When an adsorbed Ru monomer on the clean (0001) surface of beta-Si3N4 is calculated with transition-state theory on r2SCAN+rVV10 (remark: this method missed its lab check on barriers; a lower route may have been missed; assumes that the spin changes freely along the path; the surface is metastable, as it has a lower form), the rate constant k_hop(25 °C) per path, easiest direction is 1.2e-27 s⁻¹, the rate constant k_hop(100 °C) per path, easiest direction is 1e-19 s⁻¹, the rate constant k_hop(250 °C) per path, easiest direction is 1.2e-10 s⁻¹ and the rate constant k_hop(400 °C) per path, easiest direction is 1.2e-05 s⁻¹. We ran RPBE//rev-vdW-DF2 on the reaction IrCp(CO)* → Ir(CO)* + (Cp)* on Ir(211) (remark: this method puts whole depositions too far uphill) and found that its surface reaction energy ΔE, each adsorbate in its own cell is -0.60 eV. We ran binary-encounter-Bethe (BEB) theory on Hartree-Fock orbitals with an ωB97M-V threshold on gaseous GaCl2(NH3) (name: amminedichlorogallium) (remark: not checked against measurements) and found that its rate coefficient for ionization by electron impact (Maxwell–Boltzmann distribution, k_BT_e = 2 eV) is 4.5e-16 m³/s, its rate coefficient for ionization by electron impact (Maxwell–Boltzmann distribution, k_BT_e = 3 eV) is 3.2e-15 m³/s, its rate coefficient for ionization by electron impact (Maxwell–Boltzmann distribution, k_BT_e = 5 eV) is 1.9e-14 m³/s and its rate coefficient for ionization by electron impact (Maxwell–Boltzmann distribution, k_BT_e = 10 eV) is 9.1e-14 m³/s. We ran ωB97M-V without VV10//ωB97X-D3(BJ) on gaseous ReO2(OMe) (name: methoxodioxorhenium) (remark: not checked against measurements) and found that its rotationally averaged electronic polarisability in the static limit is 9.30 Å³.